Computed values

Crystal, Case, Theory, Remark, Thermochemical reaction threshold ΔE(0 K) [eV]
reaction Mo(O)HCl(g) + e⁻ → MoOCl⁺(g) + H⁻(g) + e⁻, -, ωB97M-V//ωB97X-D3(BJ), not checked against measurements, 10.44
gas-phase ion-pair formation e⁻ + nBuSH → nPr⁺ (rearranged) + CH2SH⁻ + e⁻, parent molecule: 1-butanethiol, ωB97M-V//ωB97X-D3(BJ), not checked against measurements, 10.03